DFT results

* TiO2(B), uniaxial [010] strain of -3%: GFN1-xTB (tight binding) (remark: doubtful) electron band mass 2.40 m0 [expt.: unstrained TiO2 (anatase, I41/amd): electron mass = 1 m_e (single crystal)]
* Mg2Sn2GeO8 (C2/m): r2SCAN electron band mass 0.31 m0
* YScInN3 (No. 12), at a pressure of 8 GPa: r2SCAN electron band mass 0.43 m0
* W4SSe7 (P3m1): LDA electron band mass 0.54 m0
* Hf2ZrSnO8 (No. 160): PBE electron band mass 1.18 m0
* Mg7ZnO8 (No. 65), uniaxial [100] strain of -1.5%: PBE electron band mass 0.35 m0
* Pb2ZrTiO6 (No. 25), (010) biaxial strain, ε = +2.4%: LDA (remark: doubtful) electron band mass 0.47 m0
* MgZnSi2O6 (No. 8), uniaxial [010] strain of +2%: optB88-vdW electron band mass 0.39 m0
* Pb2SO5 (C2/m): PBEsol electron band mass 0.57 m0
* ferroelectric orthorhombic HfO2: PBEsol electron band mass 1.81 m0
* Ga3B2N5 (I-4m2), +3% shear strain between [001] and [110]: LDA (remark: doubtful) electron band mass 0.38 m0
* MgZnSn2O6 (R3): PBE electron band mass 0.24 m0
* LaPb2TaO6 (No. 38): r²SCAN+rVV10 electron band mass 0.51 m0
* HfGeSiS6 (No. 3): PBE (remark: doubtful) electron band mass 1.04 m0
* SnSiC2 (P63mc): PBE electron band mass 0.32 m0
* Cd5ZnS5Se (No. 3), uniaxial [001] strain of +1.5%: LDA electron band mass 0.09 m0
* SiO2 (No. 56), (100) biaxial strain, ε = +3%: PBEsol electron band mass 0.51 m0 [expt.: SiO2 (amorphous): electron mass = 0.5 m_e (film, tunnelling effective mass, thermally grown thin oxide, Fowler-Nordheim tunnelling)]
* MgPbGe2N4 (Cm): LDA electron band mass 0.55 m0
* SrPbPI (Pmm2): GLLB-SC (remark: doubtful) electron band mass 0.88 m0
* AgLi3H8N4 (No. 82): PBEsol electron band mass 0.51 m0
* Al6MoO12 (No. 148): LDA (remark: doubtful) electron band mass 6.09 m0
* rhombohedral Al4C3 (R-3m), +3.6% biaxial strain in the (11-20) plane, other dimensions held: r2SCAN (remark: doubtful) electron band mass 0.33 m0
* BeCd4Zn3Te8 (No. 6), (100) biaxial strain, ε = +2%: LDA electron band mass 0.08 m0
* LaHfNO2 (No. 51), with the lattice vectors of LaTiNO2: RPBE electron band mass 0.50 m0
* PbCdTe2 (R3m): revPBE electron band mass 0.22 m0
* HfSi5N8 (No. 6): GFN1-xTB (tight binding) (remark: doubtful) electron band mass 6.02 m0
* InGaO3 (Cm), +2.25% shear strain between [010] and [100]: PBE electron band mass 0.16 m0
* Mg2SnSiP4 (No. 5): PBEsol electron band mass 0.36 m0
* WMo3O12 (No. 6), (001) biaxial strain, ε = -1%: PBE electron band mass 0.76 m0
* SnPbSSe (No. 160): r2SCAN (remark: doubtful: the gap is so narrow that the bands may be inverted) electron band mass 0.17 m0
* Cd2SeSO8 (Amm2), -0.8% biaxial strain in the (001) plane: GLLB-SC electron band mass 0.48 m0
* CsRb5Au2Ge8 (No. 25): PBEsol electron band mass 0.65 m0